Rb2Ag2CdHgSe4 (space group C222) / HSE06 / density ρ: 5.962 g/cm^3 / average nearest-neighbor distance: 2.934 Å / a-axis length: 6.221 Å / lattice constant b: 14.62 Å / length of lattice vector c: 6.222 Å / mean interatomic distance between mercury and its 8 nearest neighbouring atoms: 2.941 Å
triclinic Mo2TiZr2HfO12 (space group P1) / PBEsol / density ρ: 6.808 g/cm^3 / average nearest-neighbor distance: 2.029 Å / a-axis length: 5.179 Å / lattice constant b: 5.180 Å / length of lattice vector c: 7.801 Å / mean interatomic distance between titanium and its 7 nearest neighbouring atoms: 2.082 Å
trigonal MoCr2W2ZrN6 (space group P312) / PBEsol / density ρ: 10.62 g/cm^3 / average nearest-neighbor distance: 2.132 Å / a-axis length: 4.910 Å / length of lattice vector c: 5.563 Å / mean interatomic distance between molybdenum and its 6 nearest neighbouring atoms: 2.119 Å / mean interatomic distance between chromium and its 6 nearest neighbouring atoms: 2.155 Å
orthorhombic AuCuRb2O4 (space group Amm2) / HSE06 / density ρ: 4.874 g/cm^3 / average nearest-neighbor distance: 2.098 Å / mean interatomic distance between copper and its 4 nearest neighbouring atoms: 1.828 Å / mean interatomic distance between gold and its 4 nearest neighbouring atoms: 1.991 Å
monoclinic Ta2PtTe6 (space group C2/m) / r²SCAN+rVV10 / density ρ: 8.875 g/cm^3 / average nearest-neighbor distance: 2.712 Å / a-axis length: 13.69 Å / lattice constant b: 3.599 Å / length of lattice vector c: 11.29 Å / lattice parameter β (conventional cell): 117.1 °
Cd3Zn3S2TeSe3 (space group Pm) / r2SCAN / density ρ: 5.233 g/cm^3 / average nearest-neighbor distance: 2.467 Å / a-axis length: 7.204 Å / lattice constant b: 4.150 Å / length of lattice vector c: 10.21 Å / lattice parameter β (conventional cell): 90.22 °
tetragonal SnTaSc2Ba4O12 (space group I4/mmm) / r2SCAN / density ρ: 6.627 g/cm^3 / average nearest-neighbor distance: 2.195 Å / a-axis length: 5.841 Å / length of lattice vector c: 16.61 Å / mean interatomic distance between tin and its 6 nearest neighbouring atoms: 2.083 Å / mean interatomic distance between tantalum and its 6 nearest neighbouring atoms: 1.998 Å
orthorhombic SnY4La4Ge3O2 (space group Amm2) / r2SCAN / density ρ: 6.059 g/cm^3 / average nearest-neighbor distance: 2.716 Å / a-axis length: 6.506 Å / lattice constant b: 6.507 Å / length of lattice vector c: 16.57 Å / mean interatomic distance between tin and its 9 nearest neighbouring atoms: 3.278 Å